At the r2SCAN+rVV10 level, chalcopyrite magnesium germanium diphosphide(1 0 3) shows a specific surface energy of 1.00 J/m2. At the r2SCAN+rVV10 level, Bi8MoSb3S16Br4 (space group P-1, no. 2) shows a density ρ of 6.35 g/cm³, an energy above the convex hull of competing phases of 60 meV atom⁻¹ and an atomization energy per atom of 3.30 eV per atom. At the DFT-r2SCAN level, Cu2MgIn2S5 (space group C2221) shows a ΔH_f of -0.83 eV per atom. At the r2SCANh level, CsBiMgSe3 (space group P21/m, no. 11) shows a calculated E_gap of 2.39 eV. According to DFT-r2SCAN, ErNbN2 (space group Pnma) (remark: 4f moments left out) has a magnetization M of 0.00 μB per atom. At the DFT-r2SCAN level, Sc2Co3Ir (space group P63/mmc, no. 194) shows a ΔH_f of -0.49 eV per atom. According to DFT-r2SCAN, ZnAs (space group Pbca) has a density ρ of 6.00 g/cm³, an energy above the convex hull of competing phases of 23 meV atom⁻¹ and an atomization energy per atom of 2.36 eV per atom. According to r2SCAN+rVV10, NaGaGeS4 (space group I-4, no. 82) has a volume of 23.6 A^3/atom. At the DFT-r2SCAN level, Ti15VN16 (space group Im-3m, no. 229) shows a density ρ of 5.45 g/cm³, an energy above the convex hull of competing phases of 5 meV atom⁻¹, an atomization energy per atom of 6.64 eV per atom and a total density of states (TDOS) at E_F of 0.40 per eV per atom. At the DFT-r2SCAN level, Y6MnTe2 (space group P-62m, no. 189) shows a K_0 of 55 GPa. According to r2SCAN+rVV10, Ba3Au2 (space group R-3) (remark: the magnetic order is undecided) has a maximum magnetic moment on an individual atom of 0.03 μB, a saturation magnetization of 0.01 T and a modulus of the electron spin polarization P(E_F) of 11 %. According to r2SCAN+rVV10, CuZn2GaTe4 (space group I-42m, no. 121) has a G-modulus of 27 GPa and a modulus of elasticity in tension of 69 GPa. At the DFT-HSE06 level, BaPbSi2O6 (space group P21, no. 4) shows a calculated minimum direct energy gap of 4.88 eV. According to DFT-r2SCAN, Cu2ZnAlF7 (space group Imma, no. 74) has a density ρ of 4.58 g/cm³, an energy above the convex hull of competing phases of 189 meV atom⁻¹ and an atomization energy per atom of 4.13 eV per atom. At the HSE06, as a correction to r2SCAN+rVV10 level, La3AgSnS7(10-10) (space group P63, no. 173) (remark: about 0.7 eV less on a face of like energy) shows an ionisation energy (IE) of the most stable crystal face calculated with HSE06 of 6.33 eV and an EA (HSE06) of 3.38 eV. According to DFT-r2SCAN, PrAgGe (space group P63mc, no. 186) has a K_0 of 79 GPa. According to DFT-r2SCAN, hexagonal MnNiGa(11-24) has a work function of 4.39 eV. At the DFT-r2SCAN level, Cs2Au3Sn2 (space group P21/c, no. 14) shows a G-modulus of 8 GPa and a modulus of elasticity in tension of 22 GPa. At the a hydrogen-like model (on r2SCAN's band mass) level, a Na interstitial defect in Sr3Ga2O6 (space group I4/mmm, no. 139) (remark: a hydrogen-like estimate) shows a depth of the donor charge transition level from the CBM of 0.02 eV and a distance of the deepest charge transition level from the closer band edge of 0.02 eV. At the DFT-r2SCAN level, CuZr15O32 (space group P1) shows a G-modulus of 100 GPa and a modulus of elasticity in tension of 260 GPa. According to DFT-r2SCAN, Heusler Co2MnGa(2 1 0) has a specific surface energy of 2.12 J/m2. At the r2SCAN+rVV10 level, Sc2In4O9 (space group P-3c1, no. 165) shows a G-modulus of 73 GPa and a modulus of elasticity in tension of 193 GPa. According to DFT-PBEsol, La3Mg7Ir4 (space group C2/m, no. 12) has a K_0 of 77 GPa. According to r2SCAN+rVV10, chalcopyrite AgGaS2 (space group I-42d) has an equilibrium crystal shape (ECS) elongation of 1.15, a degree of flatness of the equilibrium particle shape of 1, a Wulff area fraction of the main facet family of 39 %, a weighted surface energy γ̄ (Wulff shape) of 0.61 J/m2, a nanoparticle formation energy (size 5 nm) of -0.517 eV per atom and a sphericity of the Wulff shape of 0.93. At the DFT-PBEsol level, Pt3Bi4Te2 (space group P31m, no. 157) shows a K_0 of 53 GPa. According to DFT-r2SCAN, TaNb8(1 1 0) (space group I4/mmm, no. 139) has a work function of 4.58 eV. At the r2SCAN+rVV10 level, the (012) surface of NdGaTe2 (space group P21/m) shows a specific surface energy of 0.62 J/m2. According to r2SCAN+rVV10, niobium triselenide(1 0 -2) (space group P21/m, no. 11) has a specific surface energy of 0.19 J/m2. At the r2SCAN, against HSE06's band edges level, Ti on Bi's site in Bi7Ta3O18 (space group C2/m) shows a depth of the donor charge transition level from the CBM of 1.00 eV, an acceptor ionization energy ΔE_A from the valence band edge of 2.54 eV and a distance of the deepest charge transition level from the closer band edge of 1.00 eV. At the DD-r2SCANH with spin-orbit coupling level, Bi2Al4O9 (space group Pbam, no. 55) shows a DD-r²SCANH E_g(min. direct) − E_g(fundamental) of 0.00 eV. According to DFT-r2SCAN, LNO327 (space group Cmcm, no. 63) has a calculated minimum direct energy gap of 0.46 eV. At the the study of a defect (r2SCAN, against HSE06's band edges) level, a Tl-for-Mg substitution in MgZn3S4 (space group P-43m, no. 215) shows a defect formation energy at mid-gap under the most favorable growth conditions of 0.62 eV.